Computed values

Task: estimate the r2SCAN meta-GGA result for NbCoSi (P4/nmm).
Answer: volume 13.4 Å³/atom

Task: estimate the HSEsol result for Sc₄As₃Se (Pm-3m).
Answer: density of states within about 0.4 eV of the Fermi level 0.189 states/eV per atom, shear modulus (Hill average) 67.09 GPa, Young's modulus (Hill average) 164.2 GPa, elastic constant C11 225.8 GPa, elastic constant C12 35.65 GPa and elastic constant C44 52.97 GPa